First-principles data

| Crystal | Space group | Functional | Average QTAIM atomic volume of Sc [Å^3] | Average QTAIM atomic volume of Ni [Å^3] | Average QTAIM atomic volume of P [Å^3] |
|---|---|---|---|---|---|
| ScNi2P2 | P4/nmm | r²SCAN | 10.8 | 11.7 | 16.0 |